First-principles data

Calculations on Sr on Hf's site next to Sr on Hf's site in HfZrO4 (space group Pc) (an ordered alloy) with HSE06 (remark: the host may rearrange around Sr_Hf–Sr_Hf(+1); a lower state of Sr_Hf–Sr_Hf(+1) may be missing; shallow levels aren't counted) yield a highest stable charge state of 1 e.
Calculations on a (100)-oriented surface of Na$_2$PdCl$_4$ (space group P4/ncc) (Cl termination above Na, from the bulk band edges) with r2SCAN yield an ionization potential (IP) of 5.36 eV.
Calculations on the Fe_Ge + Ge_Fe antisite pair in ZrFe$_6$Ge$_4$ (space group R$\bar{3}$m) (charge: 0) with r2SCAN yield a formation energy of a close antisite pair of 1.98 eV.
With HSE06, we obtain for a Cl-on-O substitution (Cl$_\text{O}$) in SrHfO$_3$ (space group Pnma) (crystallographic site 4c, frac. coords. [0.48, 0.25, 0.57]) a donor level (0/+) above E$_v$ of 5.85 eV and a donor level (0/+) below E$_c$ of 0.01 eV.